DFT results

formula, system, functional, remark, result
interstitial F in amorphous In-Ga-Zn oxide (In:Ga:Zn = 1:1:2), mean over sites, HSE06 + transition-state theory with r²SCAN prefactors, a learned potential made the glass; not checked against measurements; a lower hop is often missed; one hop doesn't show how mobile it is, "log₁₀(k/s⁻¹) for the lowest-barrier F hop to another site, q = -1, 100 °C -2.1; log₁₀(k/s⁻¹) for the lowest-barrier F hop to another site, q = -1, 250 °C 2.2; log₁₀(k/s⁻¹) for the lowest-barrier F hop to another site, q = -1, 400 °C 4.5"
an interstitial N2 molecule in amorphous InGaZnO4 of low density (5.53 g/cm³), mean over sites beside voids, HSE06 + transition-state theory with r²SCAN prefactors, a learned potential made the glass; not checked against measurements; a lower hop is often missed; one hop doesn't show how mobile it is, "log₁₀(k/s⁻¹) of the lowest-barrier N2 migration hop at 100 °C, q = 0 -13.9; log₁₀(k/s⁻¹) of the lowest-barrier N2 migration hop at 250 °C, q = 0 -6.7; log₁₀(k/s⁻¹) of the lowest-barrier N2 migration hop at 400 °C, q = 0 -2.8"
interstitial O in amorphous In-Zn oxide (In:Zn = 1:5), mean over sites, HISS + transition-state theory with r²SCAN prefactors, a learned potential made the glass; not checked against measurements; it may sooner change its charge at most sites; a lower hop is often missed, "log₁₀(k/s⁻¹) for the lowest-barrier hop of the excess oxide ion, q = -2, 100 °C -2.8; log₁₀(k/s⁻¹) for the lowest-barrier hop of the excess oxide ion, q = -2, 250 °C 1.7; log₁₀(k/s⁻¹) for the lowest-barrier hop of the excess oxide ion, q = -2, 400 °C 4.2"
H-occupied O vacancy in amorphous Sn-Zn oxide with Sn:Zn = 2:1, site mean, r²SCAN + transition-state theory, a learned potential made the glass; not checked against measurements; in r2SCAN it would probably ionise first at some sites, "log10 hopping rate [s⁻¹], metal-bound H to OH, lowest-Ea hop, charge state +1, 100 °C 0.0; log10 hopping rate [s⁻¹], metal-bound H to OH, lowest-Ea hop, charge state +1, 250 °C 3.8; log10 hopping rate [s⁻¹], metal-bound H to OH, lowest-Ea hop, charge state +1, 400 °C 6.0"
H-occupied O vacancy in amorphous In-Ta oxide with In:Ta = 5:1, site mean, DD-PBE0 + transition-state theory with r²SCAN prefactors, a learned potential made the glass; not checked against measurements; in r2SCAN it would probably ionise first at some sites, "log10 hopping rate [s⁻¹], metal-bound H to OH, lowest-Ea hop, charge state +1, 100 °C -2.3; log10 hopping rate [s⁻¹], metal-bound H to OH, lowest-Ea hop, charge state +1, 250 °C 2.1; log10 hopping rate [s⁻¹], metal-bound H to OH, lowest-Ea hop, charge state +1, 400 °C 4.6"
O vacancy occupied by a single H atom in amorphous Ga-Sn-Zn-O (Ga:Sn:Zn = 1:2:4), site mean, HISS + transition-state theory with r²SCAN prefactors, a learned potential made the glass; not checked against measurements, lg(k/s⁻¹) for the lowest-barrier H jump from metal to metal at 100 °C in charge state +1 -8.8; lg(k/s⁻¹) for the lowest-barrier H jump from metal to metal at 250 °C in charge state +1 -2.5; lg(k/s⁻¹) for the lowest-barrier H jump from metal to metal at 400 °C in charge state +1 1.0
Cl dopant at the O site of amorphous In-Ga-O with cation ratio In:Ga = 1:2, site mean, HSE06 (relaxed in HSE06) + transition-state theory with r²SCAN prefactors, a learned potential made the glass; not checked against measurements; a lower hop is often missed; one hop doesn't show how mobile it is, "log₁₀(k/s⁻¹) for the lowest-barrier Cl hop to another site, q = +1, 100 °C -12.7; log₁₀(k/s⁻¹) for the lowest-barrier Cl hop to another site, q = +1, 250 °C -5.2; log₁₀(k/s⁻¹) for the lowest-barrier Cl hop to another site, q = +1, 400 °C -1.0"